Compound	Case	Method	Remark	Result
W(110) (clean surface)	MoCl5 adsorbed on a full inhibitor layer of benzoic acid (bound by PhCOOH → C7H5O2* + ½ H2; 2.0 per nm²), less one molecule per cell,, 1.48 nm² supercell	r²SCAN+rVV10	not checked against measurements	molecular adsorption energy, E(surface + molecule) − E(surface) − E(molecule) -6.87 eV
amorphous SiO2 with 4.1 OH per nm²	reaction O-[C10H23Si]* + MoO2Cl2 → O-MoOCl2(O[C10H23Si])* at a full inhibitor layer of (dimethylamino)dimethyl(octyl)silane (bound by SiMe2(nOct)(NMe2) + H* → SiC10H23* + C2H7N; 2.8 per nm²), less one molecule per cell,, 1.45 nm² cell, gas at 10 Pa	transition-state theory on ωB97M-V//r²SCAN+rVV10	not checked against measurements; one patch of a glass that a learned potential made; the product can fall back, so it assumes a further step that takes 1 s; the reference layer relaxed to a lower form; the slab has a lower form; with estimated vibrations	log10 of the net rate per site in s⁻¹ at 250 °C, ignoring competing reactions -11.8; log10 of the net rate per site in s⁻¹ at 400 °C, ignoring competing reactions -11.8; log10 of the net rate per site in s⁻¹ at 550 °C, ignoring competing reactions -12.3
bare Ru(10-10)	reaction Ru(EtCp)2 → C14H17Ru* + H* (by C-H scission; Ru(EtCp)2 = bis(ethylcyclopentadienyl)ruthenium) at a full inhibitor layer of (dimethylamino)trimethylsilane (bound by SiMe3(NMe2) → SiC5H14N* + ½ H2; 2.2 per nm²), less one molecule per cell,, 0.92 nm² cell	r²SCAN+rVV10	r2SCAN+rVV10's magnetism here may be an artefact	Bader atomic charge of the Ru atom taking part in the reaction, at the transition state 0.10 e; Bader atomic charge of the C atom taking part in the reaction, at the transition state -0.23 e; Bader atomic charge of the H atom taking part in the reaction, at the transition state -0.01 e
a-HfO2 (6.7 OH/nm²)	reaction InCp → In* + C5H5* (InCp = (cyclopentadienyl)indium), 1.19 nm² slab cell, gas phase at 10 Pa	transition-state theory on ωB97M-V//r²SCAN+rVV10	r2SCAN+rVV10 missed its lab check on sticking probabilities; one patch of a glass that a learned potential made; with estimated vibrations	common logarithm of the forward reaction rate coefficient (per second, from the adsorbed state) at 250 °C 5.8
bare cubic TaN(100), distorted	reaction [C2H3O2]* + Ta(NMe2)5 → NMe2* + [C2H3O2]Ta(NMe2)4* (Ta(NMe2)5 = pentakis(dimethylamido)tantalum) at a full inhibitor layer of acetic acid (bound by AcOH → C2H3O2* + ½ H2; 5.2 per nm²), 1.54 nm² supercell	r²SCAN+rVV10	not checked against measurements; a structure isn't fully relaxed; from a constrained structure, not a true saddle; the ideal slab's distortion is peculiar to this cell	transition-state level, with the zero of energy at the separated reactants 3.43 eV
Cl/NH-terminated β-Si3N4(0001) (6.0 Cl nm⁻², 6.0 NH nm⁻²)	reaction N-H* + RuCp2 → N-Ru(C5H5)* + CpH (RuCp2 = bis(cyclopentadienyl)ruthenium), 1.50 nm² supercell	ωB97M-V//r²SCAN+rVV10	not checked against measurements	ΔE_rxn (separated reactants → separated products) 3.10 eV
pristine TiN(100)	reaction RuCpEt(CO)2 → Ru(C5H5)Et(CO)* + CO* (RuCpEt(CO)2 = dicarbonyl(cyclopentadienyl)(ethyl)ruthenium) at a full inhibitor layer of aniline (bound by aniline → C6H6N* + ½ H2; 4.5 per nm²), less one molecule per cell,, 1.78 nm² supercell	r²SCAN+rVV10	not checked against measurements; from a constrained structure, not a true saddle	transition-state level, with the zero of energy at the separated reactants 1.35 eV; transition-state energy relative to the adsorbed state 2.23 eV; increase in TS energy caused by the inhibitor, relative to the uninhibited surface, each at its best site 1.96 eV
Co(0001) (clean surface)	reaction Ru(EtCp)2 → Ru(EtCp)* + EtCp* (Ru(EtCp)2 = bis(ethylcyclopentadienyl)ruthenium) at a full inhibitor layer of trimethoxy(propyl)silane (bound by Si(nPr)(OMe)3 → SiC6H15O3* + ½ H2; 1.4 per nm²), 1.47 nm² slab cell, gas phase at 10 Pa	transition-state theory on r²SCAN+rVV10	not checked against measurements; from a constrained structure, not a true saddle; with estimated vibrations	common logarithm of the forward reaction rate coefficient (per second, from the adsorbed state) at 250 °C 4.2
hydroxylated (-111) surface of monoclinic ZrO2, with 4.5 bridging OH groups per nm²	reaction [C2H5O]* + Ru(tmm)(CO)3 → [C2H5O]Ru(tmm)(CO)2* + CO (Ru(tmm)(CO)3 = tricarbonyl(trimethylenemethane)ruthenium) at a full inhibitor layer of ethanol (bound by EtOH + OH* → C2H5O* + H2O; 4.5 per nm²), less one molecule per cell,, 1.33 nm² supercell	r²SCAN+rVV10	not checked against measurements	energy change of reaction from isolated reactants to adsorbed products 0.73 eV; ΔE_rxn (separated reactants → separated products) 0.80 eV
Cu(111) (clean surface)	reaction Ru(tmm)(CO)3 → Ru(tmm)(CO)2* + CO* (Ru(tmm)(CO)3 = tricarbonyl(trimethylenemethane)ruthenium) at a full inhibitor layer of butyl(dimethylamino)dimethylsilane (bound by SiMe2(nBu)(NMe2) → SiC8H20N* + ½ H2; 1.3 per nm²), less one molecule per cell,, 1.48 nm² slab cell, gas phase at 10 Pa	transition-state theory on r²SCAN+rVV10	not checked against measurements; with estimated vibrations	Arrhenius activation energy referenced to the adsorbed state at 250 °C 0.46 eV; log10(ν / s⁻¹) of the reaction out of the adsorbed state at 250 °C 13.1; common logarithm of the forward reaction rate coefficient (per second, from the adsorbed state) at 250 °C 8.7; log10 of the reverse rate constant in s⁻¹ at 250 °C 4.4; log10 of the gross forward rate per site in s⁻¹ at 250 °C, not corrected for the reverse reaction 4.2
(0001)-oriented wurtzite ZnO with a hydroxyl-terminated surface carrying 5.6 bridged OH groups/nm²	reaction C6H6N* + H* → aniline at a full inhibitor layer of aniline (bound by aniline + OH* → C6H6N* + H2O; 4.9 per nm²), 1.44 nm² supercell	r²SCAN+rVV10	this method missed its lab check on layers' densities and losses; the initial surface has a lower form; the polar slab has an unscreened field	Ea 1.82 eV; reaction energy before product desorption 1.05 eV; ΔEr (gaseous product desorbed) 1.96 eV
Mo(110) (clean surface)	MoO2Cl2 adsorbed on a full inhibitor layer of (dimethylamino)dimethyl(3,3,3-trifluoropropyl)silane (bound by SiMe2(C2H4CF3)(NMe2) → SiC7H15NF3* + ½ H2; 2.0 per nm²), 1.54 nm² supercell	rev-vdW-DF2//r²SCAN+rVV10	not checked against measurements; the adsorbed precursor is ionized, so this holds only at about one per cell	molecular adsorption energy, E(surface + molecule) − E(surface) − E(molecule) -0.71 eV
Si(110) slab with one H adsorbed on each Si atom of the top layer	Si3H8 adsorbed, 1.25 nm² supercell	transition-state theory on optB88-vdW//r²SCAN+rVV10	not checked against measurements	decadic logarithm of the molecular desorption rate constant in s⁻¹ at 150 °C 11.7; decadic logarithm of the molecular desorption rate constant in s⁻¹ at 250 °C 12.6
wurtzite CoO(0001) with 5.7 bridging OH per nm² (a model of native cobalt oxide)	reaction O-H* + Hf(NMe2)4 → O-Hf(NMe2)3* + HNMe2 (Hf(NMe2)4 = tetrakis(dimethylamido)hafnium) at a full inhibitor layer of bis(dimethylamino)dimethylsilane (bound by SiMe2(NMe2)2 + H* → SiC4H12N* + C2H7N; 2.8 per nm²), less one molecule per cell,, 1.40 nm² supercell	HSE06-D3(BJ)//r²SCAN+rVV10	not checked against measurements; from a constrained structure, not a true saddle	transition-state level, with the zero of energy at the separated reactants -0.25 eV; transition-state energy relative to the adsorbed state 0.60 eV
amorphous WO3 with 4.1 OH per nm² (a model of tungsten's native oxide), carrying the product of Mo(PhEt)2 → Mo(PhEt)* + PhEt	reaction Mo(PhEt)* + H2 → MoH(PhEt·H)*, 1.46 nm² supercell	optB88-vdW//r²SCAN+rVV10	not checked against measurements; one patch of a glass that a learned potential made; the precursor's own reaction is doubtful	energy change of reaction from isolated reactants to adsorbed products 0.03 eV
amorphous MoO3 surface bearing 4.1 OH groups per square nanometer, a model of the native oxide on Mo metal	tricarbonyl(trimethylenemethane)ruthenium adsorbed on a full inhibitor layer of pyridine (bound by pyridine → C5H4N* + H*; 2.0 per nm²), 1.46 nm² slab cell, gas phase at 10 Pa	transition-state theory on r²SCAN+rVV10	not checked against measurements; a structure isn't fully relaxed; one patch of a glass that a learned potential made; with estimated vibrations	log10 θeq of the intact molecule at 250 °C, neglecting reactions -5.9